DFT results

At the r²SCAN shifted to the HSE06 gap + SOC level, Pb₂ZnO₂I₂ (space group #12) shows a zero-frequency electronic refractive index of 2.53, an ε_inf of 6.38, a refractive index at 589 nm of 2.73, a Δn (long-wavelength limit) of 0.285, a birefringence (λ = 589 nm) of 0.401 and an Abbe value of 8.7.
At the r²SCAN+U+rVV10 shifted to the HSE06 gap level, Na₆Mn₃Br₁₄ (space group #143) shows a zero-frequency electronic refractive index of 1.93, an ε_inf of 3.73, a refractive index at 589 nm of 1.87, a Δn (long-wavelength limit) of 0.007, a birefringence (λ = 589 nm) of 0.117 and a direct absorption onset at α = 1 μm⁻¹ of 1.33 eV.